Simulation summary

r2SCAN gives vacancy-mediated hafnium diffusion in tantalum(IV) carbide [Fm-3m] (on the Ta sublattice, in a pair with one Ta vacancy) (remark: not checked against measurements; activation energies built on it missed their lab check) a 3D migration barrier of 5.55 eV and a highest saddle-point energy for solute jumps, relative to the most stable solute–vacancy pair of 5.55 eV.
DD-PBE0 gives interstitial H in amorphous In-Sn-Zn oxide (In:Sn:Zn = 4:1:1) (150-atom sample no. 1) (remark: a learned potential made the glass; not checked against measurements) a thermodynamic transition level (+1/-1) below EC (most favorable site per charge state, only hydride configurations at q = -1) of -0.90 eV and a depth of the thermodynamic transition level ε(+1/-1) below the CBM, using the most stable site for each charge of -0.55 eV.
DD-r2SCAN gives C on Si's site next to interstitial Na in alpha-quartz SiO2 [P3221] (in its lowest form at each charge) (remark: the supercell may bias an open shell's anisotropy; not checked against measurements) a lowest eigenvalue of the elastic dipole tensor in charge state 0 (positive for lattice expansion) of -5.6 eV, a P2 (q = 0), elastic dipole tensor eigenvalue with P1 ≤ P2 ≤ P3 (positive for expansion) of 1.4 eV and a P1 in the 0 charge state (elastic dipole principal values ordered P1 ≥ P2 ≥ P3, positive for dilatation of the crystal) of 8.8 eV.
RPBE ΔSCF on r2SCAN+rVV10 geometries gives an I atom (in I3Si; bonded to Si) of reacted SiI4 (split into I3Si (on Ti) and I (on Ti)) on bare TiN(100) surface (surface coverage 0.86 nm⁻²) (remark: not checked against measurements; other products may be lower; a charge-transfer final state, so the main line may lie higher) an I 3d5/2 binding energy shift relative to I bonded to Si in gas-phase SiI₄ (work function of the adsorbate-free surface added) of -3.65 eV.
r2SCAN ΔSCF on r2SCAN+rVV10 geometries predicts that a Cl atom (bonded to Si; one of 3 alike) of intact adsorbed Si2Cl6 on monoclinic ZrO₂(-111) hydroxylated to 4.5 bridged OH groups/nm² (surface coverage 0.75 nm⁻²) (remark: its lab check passed, but had no case like this; partly dissociated, with a bond stretched by over 18%; a bond of the surface opens) has a binding energy Eb of the chlorine 2p3/2 level with respect to the vacuum level of the surface without adsorbates (calibrated to one measured line) of 204.09 eV.
PBEsol on r2SCAN geometries predicts that C on O's site (2.2 Å into the monoclinic HfO2(001) from the electrode's outer plane; nearest its centre are C at 0.0 Å, Ta at 1.9 Å and Hf at 2.2 Å) in a stack of monoclinic HfO2(001) between TaN(001) electrodes (remark: atoms' shifts narrowly missed their lab check; one small model of the interface; the stack has a lower, rebuilt form) has a defect-induced initial-state Ta 4f core-level shift for one atom 1.9 Å from the defect center of -0.69 eV, an initial-state Hf 4f core-electron binding energy shift (ΔCEBE) induced by the defect on one atom lying 2.2 Å from its centre, the lower in value of 2 classes at that radius of -0.53 eV, an initial-state Hf 4f core-level shift (CLS) in binding energy due to the defect for a single atom at 2.2 Å from its centre (higher in value of 2 inequivalent sites there) of -0.37 eV, a defect-induced initial-state Hf 4f core-level shift for one atom 2.4 Å from the defect center of -0.07 eV, a defect-induced initial-state O 1s core-level shift for one atom 2.6 Å from the defect center of -0.10 eV and a defect-induced initial-state O 1s core-level shift for one atom 2.7 Å from the defect center of -0.15 eV.
r2SCAN predicts that a hydrogen interstitial next to a germanium dopant on a silicon site in 4H-carborundum (at the k site of Si, total magnetic moment 1 μ_B for q = 0 and 0 μ_B for q = -1) (remark: one charge is never the lowest (negative U); the pair isn't bound at some charges; such barriers missed their lab check, and real ones can be far lower) has a classical electron capture barrier at charge 0 from the configuration coordinate diagram of 0.70 eV, a ΔEb for e⁻ capture (Marcus), initial charge state 0 of 0.63 eV and a non-radiative hole-capture barrier by Marcus theory, starting from charge state -1 of 0.03 eV.
RPBE//r2SCAN+rVV10 gives the reaction O(surface) + 2 HF(g) → 2 F(surface) + H2O(g) on initially bare (110) surface of rutile SnO₂ after exchanging 4.7 oxygen atoms per square nanometer for 2 fluorine atoms apiece (A = 1.29 nm² per surface cell) (remark: not checked against measurements; sensitive to the slab's thickness) an average reaction energy from zero to this coverage of -1.17 eV and a mean reaction energy between 3.1 nm⁻² and this coverage of -0.83 eV.
r2SCAN on r2SCAN+rVV10 geometries predicts that a freestanding (110)-oriented rutile SnO₂ (P42/mnm) film 6 cation layers thick (2×1, bare, 1 Ti for Sn per cell (43 Å²), dopants in the cation layer just beneath the outermost one) (remark: the same calculation in r2SCAN+rVV10 missed its lab check) has a segregation energy ΔE_seg with respect to the slab's middle layers (negative values favour segregation) of -0.090 eV per Ti.
r2SCAN + T-matrix and Boltzmann transport gives an arsenic dopant on an oxygen site in alpha-gallium sesquioxide (charge state +5, off-site As (interstitial–vacancy-like), free-carrier scattering neglected, defect concentration 1×10²⁰ cm⁻³, 300 K, RTA) (remark: this method missed its lab check on dopants that give free carriers; the defect's scattering is probably a little low; rough, as a distortion around the defect is nearly unstable) an upper cutoff frequency for 50% of the cumulative phonon thermal conductivity of 2.6 THz and a phonon mean free path at 50% cumulative thermal conductivity of 22 nm.
r2SCAN-D4/SMD//B3LYP-D4 predicts that the reaction SiH(SiH₃)₂-SiH₃ + F⁻ (Si-Si cleavage, aqueous, Si cluster model) (4 additional explicit water molecules, 1 M etchant, associative mechanism) (remark: this method missed its lab check; the change with temperature is unreliable) has a decadic logarithm of the Eyring–Polanyi rate per bond in s⁻¹ at 80 °C with etchant at 1 mol dm⁻³ of -5.6.
HSE06 on r2SCAN+rVV10 geometries predicts that a bilayer of WSiGeN4 (N-Ge-N-W-N-Si-N from the bottom) on WSi2N4 in AbBcBbA BcCaCcB stacking (stacking sequence read from the bottom up, capital letters denote anions, lattice-matched by strain) (remark: not checked against measurements) has an Ev(Γ) vs. top-surface vacuum level of -4.763 eV, a projected weight of the highest-energy valence band state on layer 1 from the bottom of 99 %, a projected weight of the highest-energy valence band state on layer 2 from the bottom of 1 %, a conduction band minimum at K relative to the top vacuum level of -2.977 eV, a fraction of the CBM probability density in layer 1 from the bottom of 0.00 % and a fraction of the CBM probability density in layer 2 from the bottom of 100 %.
r2SCAN gives an O atom (bonded to 1 In and 2 Zn; 3.72 Å from the defect) at an O vacancy holding one H (charge +1; as H on metal; the missing O was bonded to 2 In and 2 Zn; nearest metals Zn at 1.9 Å, In at 2.1 Å, In at 2.2 Å, Zn at 2.7 Å and Zn at 3.4 Å) in amorphous In-Zn oxide (In:Zn = 1:2) (remark: such values missed their lab check; a learned potential made the glass; includes a lasting rearrangement of the glass) a nuclear quadrupole coupling constant C_Q of ¹⁷O of 4.45 MHz and an EFG tensor asymmetry of 0.16.
PBEsol predicts that randomly placed I atoms on Al sites in aluminium [Fm-3m] (2.9 for every 100 atomic sites of the perfect crystal) (remark: many defects may have changed form on relaxing; a cell changed shape, which a film might not allow) has a shortest I–I distance of 3.18 Å, a closest I···Al contact of 2.67 Å and a shortest Al–Al distance of 2.59 Å.
transition-state theory with Eckart tunneling on PBE0-D3(BJ)//ωB97X-D3(BJ) predicts that the protolysis reaction Ti(CH₃)Cl₃(g) + (CH₃)₂NNH₂(g) → Ti(CH₃N(CH₃)NH)(CH₃)Cl₂(g) + HCl(g) (remark: the same calculation in ωB97M-V missed its lab check on rates) has a log₁₀ of the rate coefficient in cm³ molecule⁻¹ s⁻¹ at 100 °C in the high-pressure limit of -17.8, a log₁₀ of the rate coefficient in cm³ molecule⁻¹ s⁻¹ at 200 °C in the high-pressure limit of -17.4, a log₁₀ of the rate coefficient in cm³ molecule⁻¹ s⁻¹ at 300 °C in the high-pressure limit of -17.1 and a log₁₀ of the rate coefficient in cm³ molecule⁻¹ s⁻¹ at 400 °C in the high-pressure limit of -16.8.
LAK with a full core hole on r2SCAN geometries gives an O atom (neighbours Ga at 1.86 Å (which has 4 O), Ga at 1.95 Å (5 O), In at 2.13 Å (6 O)) in amorphous In-Ga-O with In:Ga = 1:2 (pristine structure from quench run 3, 1 eV line broadening, absolute energy scale set by the measured peak of ZnO) (remark: such values missed their lab check; a learned potential made the glass) an O K-edge onset energy (σ = 0.25 Mb) of 532.03 eV, a centre of gravity of the oxygen K-edge X-ray absorption spectrum over 528–548 eV of 539.10 eV, an O K-edge NEXAFS peak position (1st of 5) of 533.6 eV, a hν at the 2nd of 5 O K-edge absorption maxima of 536.8 eV, an O K-edge XANES peak position (peak 3 of 5) of 541.1 eV and a 4th peak energy in O K-XANES (of 5 peaks) of 544.5 eV.
rev-vdW-DF2 predicts that Al(CH3)3 adsorbed on Al/Ru-terminated RuAl(110) (remark: this method missed its lab check) has a binding energy to the surface (negative if bound) of -1.85 eV and a formation energy E_f with respect to solid aluminum and gaseous CH₄ and H₂ of 0.16 eV.
r2SCAN on r2SCAN+rVV10 geometries gives a C atom (in C7H19N2Sn; bonded to H, 2 C and Sn) of the adsorbed product of the step O-H* + Sn(iPr)(NMe2)3 → O-Sn(iPr)(NMe2)2* + HNMe2 on hydroxylated wurtzite ZnO(0001), with 5.6 bridging OH per nm² (coverage 0.92 per nm²) (remark: the slab has an unscreened polarization field; the product may have lower forms) an atoms-in-molecules (AIM) charge on C in the ground state of -0.27 e, a Bader charge on C in the core-hole state, including the charge of the hole of -1.12 e and a Bader electrons gained by the adsorbate upon core-hole creation (overestimates the charge transfer) of 0.24.
r2SCAN+rVV10 gives a bilayer of GaSe-type GaInS2 (S-Ga-In-S from the bottom) on ZrS2 with its upper layer shifted 1/6 of the cell's long diagonal from AbC CaaC stacking (A/B/C positions listed from the lowest plane, anions capitalized, commensurate cell from straining to a common lattice, AbC AbbA is at 1/3) (remark: not checked against measurements) an energy relative to AbC AbbA stacking of 47.84 meV per unit cell, an interlayer spacing d (between the facing atomic planes) of 3.417 Å and a potential step (top vacuum minus bottom vacuum) of -328.8 mV.
RPBE + harmonic transition-state theory on rescaled r2SCAN geometries and vibrations gives interstitial boron diffusion in elemental tantalum [Im-3m] (B₂H₆/H₂ atmosphere at 1 bar per gas, treated as a dilute solid solution with no compound precipitation) (remark: the same calculation in r2SCAN missed its lab check on diffusivities; beyond the dilute limit, so only a formal value) a log₁₀[Φ/(atoms m⁻¹ s⁻¹)] at 100 °C of 15.1, a log₁₀[Φ/(atoms m⁻¹ s⁻¹)] at 400 °C of 20.7 and a log₁₀[Φ/(atoms m⁻¹ s⁻¹)] at 800 °C of 23.4.
r2SCAN ΔSCF gives an O atom (neighbours Zn at 1.86 Å (which has 4 O), Zn at 1.93 Å (4 O), In at 2.08 Å (4 O); 2.63 Å from the defect) at an O vacancy holding one H (charge -1; as H on metal; the missing O was bonded to 1 In, 1 Ga and 1 Zn; nearest metals Ga at 1.6 Å, Zn at 1.7 Å, In at 2.5 Å, Zn at 3.2 Å and Ga at 3.2 Å) in amorphous In-Ga-Zn oxide (In:Ga:Zn = 1:2:1) (remark: not checked against measurements; a learned potential made the glass; metals trap two of the electrons, and in HSE06 such forms are almost never as stable as charge +1; without the cell's charged background, about 0.2 eV higher per unit of positive charge) an O 1s chemical shift in binding energy, referenced to the average of all O sites in the defect-free film of -0.60 eV.
LAK with a full core hole on r2SCAN geometries predicts that an O atom (neighbours Ga at 1.85 Å (which has 5 O), Ga at 1.87 Å (4 O), Ga at 2.06 Å (5 O)) in amorphous Ga-Zn-O with Ga:Zn = 5:1 (pristine structure from quench run 4, 1 eV line broadening, absolute energy scale set by the measured peak of ZnO) (remark: such values missed their lab check; a learned potential made the glass) has an O K-edge onset energy (σ = 0.25 Mb) of 532.46 eV, a centre of gravity of the oxygen K-edge X-ray absorption spectrum over 528–548 eV of 538.89 eV, an O K-edge NEXAFS peak position (1st of 3) of 534.2 eV, a hν at the 2nd of 3 O K-edge absorption maxima of 538.4 eV and an O K-edge XANES peak position (peak 3 of 3) of 543.8 eV.
HSE06 ΔSCF on r2SCAN+rVV10 geometries gives an O atom (bonded to O, and to Ge of the surface) of intact adsorbed O3 on bare Si0.5Ge0.5(100), with buckled dimers (p(2×2)) (coverage 0.82 per nm²) (remark: one random arrangement of the alloy; at best metastable, as a reacted form is lower; less sure, as electrons probably drifted into a level that the hole pulls down) a binding energy Eb of the oxygen 1s level with respect to the vacuum level of the surface without adsorbates (calibrated to one measured line) of 536.71 eV.
PBEsol on r2SCAN geometries predicts that interstitially incorporated Li in amorphous Ti₃₇Al₂₇C₃₆ (starting positions at the largest voids, after relaxation, mean over sites) (remark: the same calculation in r2SCAN missed its lab check; a learned potential made the glass; an estimate, as the glass settled further at some sites; single hops understate the barrier to diffusion) has a solution energy at the easiest hop's saddle against bulk Li of 1.19 eV.